Computed values

Q: What does transition-state theory on optB88-vdW//r2SCAN+rVV10 give for MoCl5 adsorbed on a full inhibitor layer of pyridine (bound by pyridine → C5H4N* + ½ H2; 4.6 per nm²) on clean (110) surface of molybdenum (A = 1.54 nm², P = 10 Pa) (remark: not checked against measurements; each molecule is taken to wait as the bound ion; the adsorbed precursor is ionized, so this holds only at about one per cell; with estimated vibrations)?
A: The common logarithm of the fraction of sites occupied by the intact molecule at equilibrium at 400 °C, disregarding reactions is 0.0.

Q: What does one-shot HSE06 on r2SCAN+rVV10 orbitals and geometries give for a substrate-free film of 16 cation planes cut parallel to (110) from a halite-type ZnO crystal (Fm-3m) (nothing adsorbed on either face) (remark: not checked against measurements; the k-mesh can miss a band edge)?
A: The EA (bulk band edge, mean of both faces) is 3.87 eV.